Computed values

Calculations on the gas-phase dissociation MoMeCl4 → MoCl4 + CH3 with PBE0-D3(BJ)//ωB97X-D3(BJ) (remark: not checked against measurements) yield a bond strength (BDE, 0 K) of 0.96 eV.
Calculations on Nb(SH)2(g) dissociating to Nb(SH)(g) and SH(g) with r²SCAN-D4//ωB97X-D3(BJ) (remark: not checked against measurements) yield a bond strength (BDE, 0 K) of 3.64 eV.
Calculations on the gas-phase dissociation AlMe2(NEtMe) → AlMe(NEtMe) + CH3 with B2GP-PLYP-D3(BJ)//ωB97X-D3(BJ) (remark: not checked against measurements) yield a bond strength (BDE, 0 K) of 3.49 eV.
Calculations on the gas-phase dissociation BEtCl → BEt + Cl with B2GP-PLYP-D3(BJ)//ωB97X-D3(BJ) (remark: not checked against measurements) yield a bond strength (BDE, 0 K) of 4.17 eV.
Calculations on SeBr3 → SeBr2 + Br (gas phase) with B2GP-PLYP-D3(BJ)//ωB97X-D3(BJ) (remark: not checked against measurements) yield a bond strength (BDE, 0 K) of 0.71 eV.
With B2GP-PLYP-D3(BJ)//ωB97X-D3(BJ), we obtain for TaO2Br → TaO2 + Br (gas phase) (remark: not checked against measurements) a bond strength (BDE, 0 K) of 3.97 eV.
With r²SCAN-D4//ωB97X-D3(BJ), we obtain for FeH2 → FeH + H (gas phase) (remark: not checked against measurements) a bond strength (BDE, 0 K) of 2.65 eV.
With ωB97M-V//ωB97X-D3(BJ), we obtain for the gas-phase dissociation AlMePh → AlMe + Ph (remark: not checked against measurements) a bond strength (BDE, 0 K) of 2.20 eV.
With B2GP-PLYP-D3(BJ)//ωB97X-D3(BJ), we obtain for IrF2(OH) → IrF(OH) + F (gas phase) (remark: not checked against measurements) a bond strength (BDE, 0 K) of 3.39 eV.
With r²SCAN-D4//ωB97X-D3(BJ), we obtain for the unimolecular decomposition of C2N2 to 2 CN in the gas phase (parent molecule: cyanogen) (remark: not checked against measurements) a bond strength (BDE, 0 K) of 5.95 eV.
Calculations on ReOF3 → ReOF2 + F (gas phase) with ωB97M-V//ωB97X-D3(BJ) (remark: not checked against measurements) yield a bond strength (BDE, 0 K) of 4.03 eV.
Calculations on the gas-phase dissociation CoCl(OH) → CoCl + OH with B2GP-PLYP-D3(BJ)//ωB97X-D3(BJ) (remark: not checked against measurements; spin-contaminated; an electronic state is unsure) yield a bond strength (BDE, 0 K) of 4.53 eV.